Computed values

formula	space group	theory	remark	E_form [eV atom⁻¹]
Ru2ScZr2Mg	I4mm	PBEsol	-	-0.40
Co2GaSn3	Fmm2	LDA	doubtful: it includes the strain energy of another functional's geometry	-0.09
In2BSb3	I-4m2	SevenNet-l3i5 (machine-learned potential)	-	0.22
Al4Ni2HfY	Amm2	OFR2	doubtful: it includes the strain energy of another functional's geometry	-0.63